Calculated properties

* monoclinic strontium pyroniobate (Sr2Nb2O7) [C2/m, No. 12]: SCAN+rVV10 (remark: doubtful) effective mass of electrons 2.33 m_e
* Hf2CN4 [P-3m1], +3% biaxial strain in the (0001) plane, other dimensions held: SCAN+rVV10 effective mass of electrons 0.89 m_e
* orthorhombic carbon dioxide (CO2) [Pbcn, No. 60]: HSE12s effective mass of electrons 0.70 m_e
* monoclinic C3H5ClN2Se [P21/c, No. 14]: OFR2 effective mass of electrons 2.47 m_e
* InGa3N4 [R3m], +3% shear strain between [0001] and [1-100]: GGA-PBEsol effective mass of electrons 0.09 m_e
* BaNiC2O6 [R-3m]: r²SCAN (remark: not the ground state; doubtful) effective mass of electrons 1.74 m_e
* PbC2O4 [C2/c], -0.8% biaxial strain in the (010) plane: r2SCAN+rVV10 effective mass of electrons 2.45 m_e
* C9H9ClN2O2 [P-1], +2.4% biaxial strain in the (001) plane, other dimensions held: HSE06+D3(BJ) (remark: doubtful: the cell isn't fully relaxed) effective mass of electrons 3.05 m_e
* orthorhombic PbZn3SSe3 [Pmm2, No. 25]: GLLB-SC effective mass of electrons 0.31 m_e
* monoclinic MgCu2SiSSe3 [Cm, No. 8], ε_biax = +1.6% in the (001) plane: WC effective mass of electrons 0.15 m_e
* tetragonal carbon ditelluride (CTe2) [P42/mnm, No. 136]: GLLB-SC effective mass of electrons 0.86 m_e
* trigonal Al6Se5S [P3m1, No. 156], ε_biax = +1.5% in the (0001) plane: PBEsol+D3 effective mass of electrons 0.50 m_e
* ScInTe3 [Cmc21]: r2SCAN+D3(BJ) effective mass of electrons 0.48 m_e
* rhombohedral Ga2AlB2N5 [R3m, No. 160]: GGA-PBEsol effective mass of electrons 0.53 m_e
* monoclinic GeSnS2Se2 [Cm, No. 8]: rVV10 (remark: doubtful: the gap is so narrow that the bands may be inverted) effective mass of electrons 0.14 m_e
* rhombohedral RbOsF6 [R-3m, No. 166]: HSE (remark: doubtful) effective mass of electrons 6.02 m_e
* monoclinic C2MgN2Se2 [P21/c, No. 14]: r2SCAN+D3(BJ) effective mass of electrons 1.25 m_e
* monoclinic C6N6O3 [P21, No. 4], ε_biax = +2.25% in the (001) plane: HSE06+D3(BJ) (remark: doubtful: the cell may not be fully relaxed) effective mass of electrons 2.53 m_e
* perovskite zinc metagermanate [Pnma, No. 62]: GGA-PBEsol effective mass of electrons 0.22 m_e
* rhombohedral InGa6As7 [R3, No. 146]: HISS effective mass of electrons 0.06 m_e
* monoclinic Ba2ULi2S5 [C2/m, No. 12]: r²SCAN (remark: doubtful) effective mass of electrons 3.24 m_e
* Si3GeC2 [Cmc21], -0.5% uniaxial strain along [100]: GLLB-SC effective mass of electrons 0.32 m_e
* N-Nb2O5 [C2/m], +2% biaxial strain in the (001) plane: r²SCAN effective mass of electrons 0.85 m_e; vs experimental value: unstrained Nb2O5 (phase not stated): electron mass 3 m_e (density-of-states)
* C14H14N4O4 [P-1], +4.5% biaxial strain in the (100) plane, other dimensions held: GAM (remark: doubtful) effective mass of electrons 6.74 m_e
* tetragonal LiZn2AlSe4 [I-4, No. 82], using the LiCd2AlSe4 cell parameters: sX-LDA effective mass of electrons 0.18 m_e
* tetragonal K2MgBr2Cl2 [I4/mmm, No. 139]: GGA-PBEsol effective mass of electrons 0.36 m_e
* monoclinic Au2CdSiS2Se2 [C2, No. 5]: mBJ effective mass of electrons 0.28 m_e
* tetragonal SrCu2O2 [I41/amd, No. 141], ε_biax = +2% in the (100) plane: HSE (remark: doubtful: two programs disagree under PBEsol) effective mass of electrons 0.57 m_e
* monoclinic BaAs2O6 [C2/c, No. 15], +0.75% [001] uniaxial strain: r²SCAN effective mass of electrons 0.50 m_e
* triclinic C12H12Cl4N2Pd [P-1, No. 2]: GGA-PBEsol effective mass of electrons 0.99 m_e
* Mg2Mn2S3Se [R3m]: r²SCAN (remark: not the ground state; doubtful) effective mass of electrons 1.91 m_e
* Cd3Mg2Se4Te [R3m]: GGA-PBEsol (remark: doubtful: the gap is so narrow that the bands may be inverted) effective mass of electrons 0.09 m_e